Simulation summary

InTe in Pnnm by DFT-PBEsol -> density 6.932 g/cm³, mean distance to the nearest neighbour 2.918 Å, lattice constant a 4.390 Å, lattice constant b 12.06 Å, lattice constant c 4.389 Å, mean distance from Te to its 3 nearest neighbours 3.046 Å [experimental value: InTe (I4/mcm): density 6.29 g/cm³ (298 K)]
tetragonal Mg2ZrSc5Ru4 in I4/mmm, no. 139 by DFT-r2SCAN -> density 5.587 g/cm³, mean distance to the nearest neighbour 2.831 Å, lattice constant a 4.590 Å, lattice constant c 21.69 Å, mean distance from Sc to its 4 nearest neighbours 2.754 Å, mean distance from Zr to its 4 nearest neighbours 2.821 Å
ZrTiCo2Ni2Zn2 in P-4m2 by DFT-r2SCAN -> density 8.159 g/cm³, mean distance to the nearest neighbour 2.537 Å, mean distance from Ti to its 12 nearest neighbours 2.614 Å, mean distance from Zr to its 12 nearest neighbours 2.693 Å
Zr2ScPt3Zn3 in Amm2 by DFT-r2SCAN -> density 10.74 g/cm³, mean distance to the nearest neighbour 2.672 Å, lattice constant a 3.534 Å, lattice constant b 12.34 Å, lattice constant c 7.157 Å, mean distance from Sc to its 11 nearest neighbours 2.934 Å